Calculated properties

Within PET-OMAD-S (machine-learned potential), RbIn2TlSe4 (P-6m2, no. 187) is found to have an elastic constant C44 of 18.08 GPa, a Poisson's ratio (Hill average) of 0.313, a longitudinal speed of sound in a polycrystal of 3.195 km/s, a transverse speed of sound in a polycrystal of 1.667 km/s and an elastic Debye temperature of 184.7 K.
Within PET-OMat-S (machine-learned potential), Ti2Cr2N3 (I4/mmm) is found to have a bulk modulus of 149 GPa.